First-principles data

[PET-OMat-S (machine-learned potential)] YCo4Sn2Ge4 (I-42m): B0 = 118 GPa